- Ag2BeSnTe4 (I-42m): r²SCAN+rVV10 D$_{calc}$ 5.93 g cm⁻³, energy above the convex hull of competing phases 57 meV per atom, cohesive energy 3.12 eV atom⁻¹